Computed values

Crystal; Symmetry; System; Method; Result
orthorhombic Ti8CN3; Cmmm, orthorhombic; S at the N position (S_N) (site 2 of 2), 1 out of 6; DFT (PBEsol); "a-axis length 7.058 angstrom; lattice constant b 7.055 angstrom; c lattice constant 6.153 angstrom; ⟨d⟩ from the doped site to its 6 NNs 2.249 angstrom; lattice volume change on a per-atom basis 4.358 %"
GaInAsSb; P3m1; -; DFT (PBEsol); "a-axis length 4.298 angstrom; c lattice constant 7.084 angstrom; ρ_calc 5.586 g/cm^3; average nearest-neighbor distance ⟨d_NN⟩ 2.557 angstrom; shortest nearest-neighbor distance 2.476 angstrom"
orthorhombic Fe2CoNi5; Pmmm, orthorhombic; Al at the Fe position (Al_Fe), 1 out of 8; DFT (PBEsol); "a-axis length 3.471 angstrom; lattice constant b 3.530 angstrom; c lattice constant 6.936 angstrom; ⟨d⟩ from the doped site to its 12 NNs 2.490 angstrom; lattice volume change on a per-atom basis 0.229 %"
trigonal Ge7Si; P3m1, trigonal; P at the Ge position (P_Ge) (site 5 of 7), 1 out of 28; DFT (PBE); "a-axis length 4.056 angstrom; c lattice constant 13.19 angstrom; ⟨d⟩ from the doped site to its 4 NNs 2.473 angstrom; lattice volume change on a per-atom basis 0.113 %"
tetragonal SrNbRu2Si2; P4mm, tetragonal; Bi at the Si position (Bi_Si) (site 2 of 2), 12.5% Bi-doped; DFT (PBE); "a-axis length 4.123 angstrom; c lattice constant 7.178 angstrom; ⟨d⟩ from the doped site to its 4 NNs 2.915 angstrom; lattice volume change on a per-atom basis 1.261 %"
monoclinic Ge3Si3N8; C2, monoclinic; Al at the Si position (Al_Si) (site 1 of 2), 1 out of 6; DFT (PBEsol); "a-axis length 9.400 angstrom; lattice constant b 6.702 angstrom; c lattice constant 6.588 angstrom; ⟨d⟩ from the doped site to its 4 NNs 1.877 angstrom; lattice volume change on a per-atom basis 1.514 %"
InTaS2Se2; Pm; Ti substituting for In, 1 in 4; PBE+D3(BJ); "a-axis length 5.834 angstrom; lattice constant b 3.553 angstrom; c lattice constant 6.404 angstrom; ⟨d⟩ from the doped site to its 5 NNs 2.491 angstrom; lattice volume change on a per-atom basis -5.392 %"
orthorhombic Ba2SrHf3O9; Cmmm, orthorhombic; N at the O position (N_O) (site 4 of 4), 1 out of 18; DFT (PBE); "a-axis length 5.934 angstrom; lattice constant b 17.75 angstrom; c lattice constant 4.200 angstrom; ⟨d⟩ from the doped site to its 2 NNs 2.161 angstrom; lattice volume change on a per-atom basis 0.405 %"
monoclinic NbWSSe3; Pm, monoclinic; Cl at the Se position (Cl_Se) (site 1 of 6), 8.33% Cl-doped; PBE+D3(BJ); "a-axis length 5.740 angstrom; lattice constant b 3.304 angstrom; c lattice constant 12.46 angstrom; ⟨d⟩ from the doped site to its 3 NNs 2.501 angstrom; lattice volume change on a per-atom basis -0.668 %"
monoclinic In6P3BiSb2; Cm, monoclinic; -; DFT (PBEsol); "a-axis length 7.616 angstrom; lattice constant b 13.19 angstrom; c lattice constant 7.672 angstrom; ρ_calc 5.635 g/cm^3; average nearest-neighbor distance ⟨d_NN⟩ 2.625 angstrom; average nearest-neighbor distance around Bi (CN = 4) 2.833 angstrom"
Co3Ni3P4; Pmm2; -; DFT (PBE); "a-axis length 3.165 angstrom; lattice constant b 6.395 angstrom; c lattice constant 5.838 angstrom"
hexagonal NbVN2; P-6m2, hexagonal; Ta at the Nb position (Ta_Nb), 25% Ta-doped; DFT (r2SCAN); "a-axis length 2.857 angstrom; c lattice constant 5.521 angstrom; ⟨d⟩ from the doped site to its 6 NNs 2.197 angstrom; lattice volume change on a per-atom basis 0.035 %"